First-principles data

r2SCAN+rVV10 gives PdIn₂SiSe₆ in P2/c a magnetic moment of 0.00 Bohr magnetons per atom.

r2SCAN+rVV10 gives SiO₂ in P6₃/mmc an E_f of -2.42 eV atom⁻¹. Measurements on SiO2 (phase not stated) find a formation enthalpy of -3.147 eV/atom (298 K, crystalline).

G0W0@HSE06 with spin-orbit coupling predicts that Y₂GeS in I4₁/amd has a signed inversion gap at the G0W0 level (negative when bands are inverted) of 0.66 eV, a class margin from G₀W₀ quasiparticle energies of 0.66 eV and a lasting inversion energy from one-shot GW of 0.66 eV.

DFT-r2SCAN gives YGa₃N₄ in Pmn2₁ an average volume per atom of 12.0 A^3/atom.